First-principles data

Formula  Symmetry  System  Functional  Result
caesium potassium antimonide (CsK2Sb)  No. 225  (110) surface, 6.0 Å thick  HSE06  avg. NN distance r_NN 3.573 Å; vertical distance between the film's topmost and bottommost nuclei 3.619 Å; shortest interatomic distance 3.497 Å
C5Hf2Nb2V  No. 166  neutral C vacancy (next to 6 Hf), 40-atom supercell, referenced to the pure elements  PBEsol  E_f 1.66 eV